Simulation summary

With DFT (LDA), we obtain for ordered Mg0.5Zn0.5Te (P-4m2, No. 115) (remark: doubtful; without LO-TO splitting) a top zone-centre optical mode of 300 1/cm.

With DFT-PBEsol, we obtain for cubic perovskite KNiF3 (+0.8% biaxial strain parallel to (001)) (remark: doubtful; without LO-TO splitting) a top zone-centre optical mode of 478 1/cm. Experimentally, unstrained KNiF3 (cubic perovskite, Pm-3m) has a highest zone-centre phonon of 458 cm⁻¹ (highest of three infrared-active f1u modes, infrared absorption).

With rigid-ion Morse (force field), we obtain for ordered Sr0.5Ca0.5SnO3 (P4/mmm, No. 123) (remark: without LO-TO splitting) a top zone-centre optical mode of 783 1/cm.

Calculations on In2 S2 Te1 (I41md, No. 109) with SevenNet-0 (machine-learned potential) (remark: without LO-TO splitting) yield a top zone-centre optical mode of 306 1/cm.

Calculations on hcp Cu (P63/mmc, No. 194) (uniaxially strained by +1% along [11-20]) with MACE-MPA-0 (machine-learned potential) (remark: without LO-TO splitting) yield a top zone-centre optical mode of 236 1/cm.

With PET-OMat-S (machine-learned potential), we obtain for ordered Ga0.875Al0.125P (P-4m2, No. 115) (fixed Ga7AlAs8 cell) (remark: without LO-TO splitting) a top zone-centre optical mode of 393 1/cm.

Calculations on ordered Hg0.25Zn0.75S0.5Se0.5 (Pmm2, No. 25) with Stillinger-Weber (force field) (remark: without LO-TO splitting) yield a top zone-centre optical mode of 433 1/cm.

Calculations on alpha-Ti (P63/mmc) (+1.5% uniaxial strain along [0001]) with PET-OMAD-S (machine-learned potential) (remark: without LO-TO splitting) yield a top zone-centre optical mode of 206 1/cm.